With DFT (PBEsol), we obtain for rhombohedral antimony [#166] (-0.5% equibiaxial strain in (11$\bar{2}$0)) (remark: doubtful: the k-mesh, or the interpolation on it, may be too coarse) a DOS within ~0.2 eV of E$_{F}$ of 0.076 states/eV per atom.
With DFT (PBEsol), we obtain for Ti$_{3}$Ir$_{2}$NiAl$_{3}$ [#189] (+3% equibiaxial strain in (0001)) a DOS within ~0.2 eV of E$_{F}$ of 0.564 states/eV per atom, a strain energy of 25.55 meV per atom and a mean in-plane normal stress in the tension-positive convention of 8.898 GPa.